Simulation summary

RuIn<sub>3</sub> (001) surface (space group P4<sub>2</sub>/mnm), 7.2 Å film | DFT-PBEsol | work function Φ 4.2 eV
alpha-Fe (110) surface, 13.8 Å film | DFT-PBEsol | surface energy γ 2.9 J/m²; vs measured: Fe (Im-3m): mean surface energy 1.95 J/m²